{"compound": "lead dysprosium copper selenide (PbDyCuSe3)", "space_group": "Pnma", "method": "r2SCAN meta-GGA", "elastic constant C44 [GPa]": 32.2, "elastic constant C55 [GPa]": 15.6, "elastic constant C66 [GPa]": 25.8}
{"compound": "bismuth copper oxide (BiCu2O4)", "space_group": "I41/a", "method": "r2SCAN meta-GGA", "elastic constant C16 [GPa]": 21.1}